Simulation summary

DFT-PBEsol predicts that MgZnS2 (space group Pnma) has a computed band gap E_g of 2.50 eV. HISS gives SrZrPt2(110) surface (space group P4/mmm) (9.6 Å thick film) a computed band gap E_g of 0.00 eV. r2SCAN+D4 gives the (001) surface of Al (space group P4132) (8.7 Å film) a computed band gap E_g of 0.00 eV. In the lab, bulk Al (Fm-3m) shows a band gap of 0 eV (a metal, no gap). DFT-HSE06 predicts that LaPdGa(10-10) surface (space group P-62m) (12.4 Å thick film) has a computed band gap E_g of 0.00 eV. DFT-HSE06 predicts that SrLa5Au6 (space group Cmmm) has a computed band gap E_g of 0.00 eV. DFT-HSE06 predicts that the (100) surface of PbCdZn2Se4 (space group I-4) (9.2 Å film) has a computed band gap E_g of 2.86 eV. DFT-PBEsol gives Sr8Mg (space group I4/mmm) a computed band gap E_g of 0.00 eV. SCAN gives NiTi (space group P31m) a computed band gap E_g of 0.00 eV. In the lab, NiTi (phase not stated) shows a band gap of 0 eV (metallic, no gap).